CrRbSe2 [#164] was studied in GW (G₀W₀@r²SCAN), where its calculated VBM–CBM gap equals 2.17 eV.